With PBEsol ΔSCF on r2SCAN+rVV10 geometries, we obtain for a surface N atom (bonded to 2 H, and to C of the adsorbate; 0.4 Å above the adsorbate-free surface's top heavy atom) beside reacted CO (turned into CH2NO (with NH2 from the slab, on Si)) on NH2-, OH- and NH-terminated amorphous Si2N2O (1.7, 3.4 and 3.4 per nm², respectively) (coverage 0.85 per nm²) (remark: its lab check passed, but had no case like this; one small patch, and a learned potential made the glass; the surface is metastable, as it has a lower form; other products may be lower) a N 1s BE (vs. E_vac of the adsorbate-free surface, one-point calibration to experiment) of 404.86 eV and a N 1s BE shift from the substrate signal of 2.57 eV.
Calculations on the reaction Si-H* + Mn(EtCp)2 → Si-Mn(EtCp)* + EtCpH (ligand exchange on a hydrogen-ended surface) on Si(100)-(2×1) with H-Si-Si-H surface dimers (1.18 nm² cell) with r2SCAN+rVV10 (remark: the gas's spin state is unsure) yield a ZPE correction to the adsorption energy of the unreacted adsorbed state of 0.06 eV and a ZPE correction to the reaction energy, separated reactants → separated products of 0.09 eV.
Calculations on breakdown of HCOOH* into HCO* and OH* on an Ir(211) surface carrying a preadsorbed F layer of 12.8 atoms per nm² (1.09 nm² cell) with harmonic transition-state theory on r2SCAN+rVV10//rev-vdW-DF2 (remark: the same calculation in rev-vdW-DF2 missed its lab check on clean surfaces' barriers; the layer rearranges into a higher form than its reference, and a lower one may exist; the barrier may be too high, as the path starts above the reactants' lowest state) yield a log10 of the backward rate constant in site⁻¹ s⁻¹ at 300 °C and unit coverages of 4.2.
With harmonic transition-state theory on r2SCAN+rVV10//rev-vdW-DF2, we obtain for the reaction RuCl4* → RuCl3* + Cl* on Al/Ru-terminated RuAl(110) (remark: the same calculation in rev-vdW-DF2 missed its lab check on barriers; may be bound too weakly, as this method favours another spin; it probably has a faster way to split; the slab's lower magnetic state isn't used) a log10(kf/s⁻¹) at 200 °C of 8.0, a log10(kf/s⁻¹) at 300 °C of 8.9, a log10(kf/s⁻¹) at 400 °C of 9.5, a log10 of the backward rate constant in site⁻¹ s⁻¹ at 300 °C and unit coverages of 10.8 and a log10 of the reaction probability per gas-surface collision at 300 °C of 0.0.
With PW6B95-D3(BJ)//ωB97X-D3(BJ), we obtain for the reactant complex of the gas-phase ligand exchange Ru(acac)2(CO)2 + AlH3 → RuH(acac)(CO)2 + AlH2(acac) (singlet; acac: acetylacetonate) (remark: not checked against measurements) a H − H(separated reactants) at 298 K of -103.1 kJ/mol.
With DFT-LDA, we obtain for Ba-Nb co-doped m-HfO2 (P21/c), 6.25 cat% Ba and 12.5 cat% Nb (stress-free, one quasi-random Hf26Nb4Ba2O64 cell) an average clamped static dielectric constant of 20.9, a lowest principal low-frequency permittivity at constant strain, electronic plus ionic of 16.3, an intermediate principal low-frequency dielectric constant at constant strain, ionic plus electronic of 22.5 and a largest principal static εr at constant strain of 23.8.
With optB88-vdW//rev-vdW-DF2, we obtain for (CH3)3CNH2 on F/Mo(110) at an F precoverage of 10.7 atoms/nm² (1.12 nm² cell) (remark: the same calculation in rev-vdW-DF2 missed its lab check on clean surfaces; the layer rearranges into a higher form than its reference, and a lower one may exist; the layer has a lower arrangement that the search missed) a binding energy to the surface (negative if bound) of -1.70 eV and an adsorption energy relative to that on the clean surface (positive = destabilized) of -0.29 eV.
Calculations on interstitial Ni in 4H-SiC (space group P63mc) (4H polytype, charge 0, atom: C with 4 Si at 1.82 to 1.97 Å and 1 Ni at 1.98 Å, 2.0 Å from the defect) with r2SCAN meta-GGA yield a C Bader charge q (ground state) of -2.67 e and a change in C Bader charge relative to the perfect crystal of 0.10 e.